Calculated properties

At the MACE-MPA-0 (machine-learned potential) level, BaMgBiCl (P4/nmm) shows a lowest optical phonon frequency at Γ (imaginary shown as negative) of -25.59 cm⁻¹.
According to Tersoff (force field), SiGe (P3m1) (at 1 GPa) has a lowest optical phonon frequency at Γ (imaginary shown as negative) of 104.1 cm⁻¹.
According to DFT (PBE), RuPt₄ (I4/mmm) (biaxially strained by -0.75% in the (001) plane) (remark: doubtful) has a density of states N(E) averaged over approximately E_F ± 0.2 eV of 1.229 states/eV per atom and an energy relative to the unstrained structure of 1.860 meV atom⁻¹.
According to rigid-ion Morse (force field), rutile SnO₂ (P4₂/mnm) (biaxially strained by -1.2% in the (110) plane) has a lowest optical phonon frequency at Γ (imaginary shown as negative) of 161.6 cm⁻¹.